Compound	Functional	Remark	Atomic adsorption energy with respect to the isolated atom, once incorporated into or reconstructing the surface [eV]
single Cu adatom on the Al_0.75Ir_0.25 top layer of Al(111)	r2SCAN+rVV10	this method missed its lab check on metal adatoms; a lower site may have been missed; probably depends on the cell's size; the added element's arrangement is assumed; one such structure, met by chance	-5.617
Pt (isolated adatom) on HfO$_2$ (monoclinic, bare ($\bar{1}$11) face)	r2SCAN+rVV10	this method missed its lab check on metal adatoms; one such structure, met by chance	-3.946
isolated Al(ads) at step B (triangular microfacet) of Mg(0001)	r2SCAN+rVV10	this method missed its lab check on metal adatoms; one such structure, met by chance	-3.410
a single Cu adatom on Co(0001) with a quarter monolayer of Cl	RPBE	the same calculation in r2SCAN+rVV10 missed its lab check on metal adatoms; a lower site may have been missed; the added element's arrangement is assumed; one such structure, met by chance	-2.379
individual B atom on the (0001) surface of Ti	PBEsol	not checked against measurements; the program warned about an electronic state; one such structure, met by chance	-7.089
a single Os adatom on bare GaN(10-10)	r2SCAN+rVV10	this method missed its lab check on metal adatoms; functionals disagree on its spin; one such structure, met by chance	-4.079